{"compound": "P at the Σ13 (320)[001] STGB in fcc Cu", "system": "1 solute atom per 0.69 nm²", "method": "GGA-PBEsol", "remark": "the same calculation in r2SCAN missed its lab check", "segregation energy from a substitutional site in bulk Cu (negative if bound) (most stable site) [eV]": -0.77}